| compound | symmetry | case | functional | calculated band gap [eV] |
|---|---|---|---|---|
| RbScS₂ | R3̄m, no. 166 | - | hybrid DFT (HSE06) | 2.8 |
| NaInSe₂ | P3̄m1, no. 164 | - | hybrid DFT (HSE06) | 1.9 |
| Sn₆Si₃Ge | R3m, no. 160 | +1% uniaxial deformation along [112̄0], cell otherwise fixed | r2SCANh | 0.2 |
| Ga₂AlB₂N₅ | Cm, no. 8 | - | B3LYP | 4.5 |
| NaNbF₆ | Fm3̄m, no. 225 | - | DFT (PBEsol) | 5.6 |
| Y₂GaN₃ | Immm, no. 71 | - | hybrid DFT (HSE06) | 2.1 |
| Y₂PdAg | Fm3̄m, no. 225 | - | DFT (LDA) | 0.0 |
| WRuSiGe3 | Amm2 | - | hybrid DFT (HSE06) | 0.0 |